Computed values

## amorphous SiO2 with 4.1 OH per nm², reaction O-H* + (O)2Hf(C5H5)(NMe2)* → (O)3Hf(C5H5)* + HNMe2 (later ligand exchange; following O-H* + HfCp(NMe2)3 → O-Hf(C5H5)(NMe2)2* + HNMe2 and then O-H* + O-Hf(C5H5)(NMe2)2* → (O)2Hf(C5H5)(NMe2)* + HNMe2; the grafted Hf is bonded to two O of the surface), 1.45 nm² cell
transition-state theory on ωB97M-V//r²SCAN+rVV10 results
remark: r2SCAN+rVV10 missed its lab check on barriers; a lower path may exist; may be largely strain; one patch of a glass that a learned potential made
log₁₀ of the first-order rate constant for barrier crossing at 100 °C, in s⁻¹: -19.2
log₁₀ of the first-order rate constant for barrier crossing at 200 °C, in s⁻¹: -12.8
log₁₀ of the first-order rate constant for barrier crossing at 300 °C, in s⁻¹: -8.5
log₁₀ of the first-order rate constant for barrier crossing at 400 °C, in s⁻¹: -5.6

## otherwise clean Si(001)-2×1 with one Ge atom in the nearest like top site not bonded to the site, reaction PH2* → PH* + H* (decomposition of an adsorbed fragment; the group's H moves to a surface Si atom that is two bonds from its site, and its P atom bonds to a surface Ge atom that is two bonds from its site) at the two atoms of one dimer (Si-PH2 and Si-H), 2.36 nm² supercell
transition-state theory on rev-vdW-DF2//r²SCAN+rVV10 results
remark: r2SCAN+rVV10 missed its lab check on barriers; a bare dimer is flat rather than buckled in some state; a spin crossing wasn't calculated
log₁₀ of the first-order rate constant for barrier crossing at 400 °C, in s⁻¹: 5.9
log₁₀ of the first-order rate constant for barrier crossing at 600 °C, in s⁻¹: 7.5
log₁₀ of the first-order rate constant for barrier crossing at 800 °C, in s⁻¹: 8.4
log₁₀ of the first-order rate constant for barrier crossing at 1000 °C, in s⁻¹: 9.1

## otherwise H-passivated Si(001)-2×1 surface, reaction GeCl4(g) → GeCl3* + Cl* (dissociative adsorption) at the two atoms of one dimer (bare Si and bare Si), 2.36 nm² supercell
transition-state theory on r²SCAN+rVV10 results
remark: this method missed its lab check on barriers
log10 of the rate constant in s⁻¹ from the adsorbed state at 800 °C: 11.3
log10 of the rate constant in s⁻¹ from the adsorbed state at 1000 °C: 11.4